{"formula": "a Ge vacancy with added 2 H near the interface of pseudomorphic Si0.5Ge0.5 on Si(001)", "case": "3.5 Å into the Si0.5Ge0.5 from interface 1", "xc": "r2SCAN", "remark": "one site in one model; a nearby site is lower; a lower state of another sort isn't counted; not checked against measurements", "total binding energy with respect to 2 isolated H atoms (positive = stable), with the charge state held at 0 [eV]": 5.91, "energy gained on binding 2 isolated hydrogen atoms, Fermi level at the VBM of Si0.5Ge0.5 [eV]": 5.91}
{"formula": "O vacancy decorated with 2 H atoms near the (001) interface of monoclinic HfO2 on amorphous SiO2", "case": "distance to interface 1 = 2.5 Å, in m-HfO2", "xc": "HISS", "remark": "one site in one model; the passivant doesn't stay bonded at the defect; its depth differs with its charge; not checked against measurements", "binding energy (positive if bound) relative to 2 free H atoms (Fermi level at the VBM of monoclinic HfO2) [eV]": 11.00}
{"formula": "complex of one oxygen vacancy and 2 hydrogen atoms near the interface of orthorhombic-phase Hf0.5Zr0.5O2(100) on amorphous SiO2", "case": "5.7 Å into the a-SiO2 from interface 1", "xc": "r2SCAN", "remark": "one site in one model; not checked against measurements", "total binding energy with respect to 2 isolated H atoms (positive = stable), with the charge state held at 0 [eV]": 6.31, "binding energy (positive if bound) relative to 2 free H atoms (Fermi level at the CBM of orthorhombic Hf0.5Zr0.5O2) [eV]": 6.31}
{"formula": "an S vacancy with added 2 H near the interface of amorphous SiO2 on monolayer MoS2", "case": "1.5 Å into the monolayer MoS2 from interface 1", "xc": "HSE06+D3(BJ)", "remark": "one site in one model; a nearby site is lower; a lower state of another sort isn't counted; includes a wider rearrangement of the stack; not checked against measurements", "total binding energy with respect to 2 isolated H atoms (positive = stable), with the charge state held at -2 [eV]": 4.81}